{"compound": "AuLaS2", "space_group": "C2/m", "system": "Sr_{La}, 1 out of 9", "method": "HSE06", "remark": "doubtful: it includes the strain energy of another functional's geometry", "substitution energy [eV]": 2.80}